Simulation summary

Q: What does r2SCAN+rVV10//rev-vdW-DF2 give for hydrogen adatom on Si-terminated Mo₃Si(110) bearing 17.7 preadsorbed Si atoms per square nanometre (surface cell area 1.35 nm²) (remark: the same calculation in rev-vdW-DF2 missed its lab check on clean surfaces; the surface itself rearranges; the layer rearranges into a lower form than its reference; the search may have missed a lower arrangement of the layer)?
A: The ΔE_form, H₂(g) reference is -0.50 eV and the adsorption energy difference from the bare surface (positive if weaker) is -0.35 eV.

Task: estimate the optB88-vdW//rev-vdW-DF2 result for CH₃CHCHC on Al/Cu-terminated θ-CuAl₂(101) (remark: the same calculation in rev-vdW-DF2 missed its lab check).
Answer: E_f (vs. CH₄(g), H₂(g)) 4.23 eV

Q: What does optB88-vdW//rev-vdW-DF2 give for the Sc-precovered (6.9 adatoms/nm²) mixed Al/Sc termination of Al₃Sc(111) with one H adatom added (surface cell area 1.16 nm²) (remark: the same calculation in rev-vdW-DF2 missed its lab check on clean surfaces; the program warned about an electronic state)?
A: The ΔE_form, H₂(g) reference is -1.15 eV and the adsorption energy difference from the bare surface (positive if weaker) is -0.72 eV.

Task: estimate the r2SCAN+rVV10//rev-vdW-DF2 result for CCHCHCHCHC(ads) on Pt(111) (remark: the same calculation in rev-vdW-DF2 missed its lab check).
Answer: E_f (vs. CH₄(g), H₂(g)) 6.64 eV

Task: estimate the HISS result for interstitial H near the interface of Al2O3 on Al0.25Ga0.75N(0001) (4.6 Å into the amorphous Al2O3 from interface 2, the N face, (000-1), of Al0.25Ga0.75N against Al2O3, bonded to 1 O at charge +1, bonded to 1 Al at charge -1, Fermi level at the VBM of Al0.25Ga0.75N, against H2 molecules) (remark: one site in one model; not checked against measurements).
Answer: ΔEf, charge state 0 2.50 eV and ΔEf, charge state -1 4.36 eV

Q: What does r²SCAN give for an N vacancy near the interface of a Si₃N₄ layer on the polar faces of Al₀.₂₅Ga₀.₇₅N (5.0 Å into the amorphous Si3N4 from interface 1, the metal face, (0001), of Al0.25Ga0.75N against Si3N4, at a site bonded to 3 Si, Fermi level at the VBM of Al0.25Ga0.75N, against N2 molecules) (remark: one site in one model; includes a wider rearrangement of the stack; its rebonding leaves an atom further out short of a bond; not checked against measurements)?
A: The ΔEf, charge state +3 is -3.43 eV.

Q: What does RPBE//rev-vdW-DF2 give for Ir(CH2CHCHCH2)Cp adsorbed on Ir(211) precovered with 1.6 (Cp) per nm² (1.82 nm² cell) (remark: the same calculation in rev-vdW-DF2 missed its lab check on clean surfaces)?
A: The formation energy (against Ir(CH2CHCHCH2)Cp(g)) is -1.47 eV and the adsorption energy difference from the bare surface (positive if weaker) is 0.37 eV.

Q: What does HSE give for substitutional zinc (Zn_Al) near the interface in an amorphous Al₂O₃-on-InGaZnO₄ stack, both layers amorphous (4.9 Å into the amorphous Al2O3 from interface 2, at a site bonded to 5 O, Fermi level at the VBM of amorphous InGaZnO4, against hcp Zn and fcc Al) (remark: one site in one model; a hybrid's energy for a metal is a doubtful reference; not checked against measurements)?
A: The ΔEf, charge state +1 is 4.85 eV, the ΔEf, charge state 0 is 5.93 eV and the ΔEf, charge state -1 is 7.15 eV.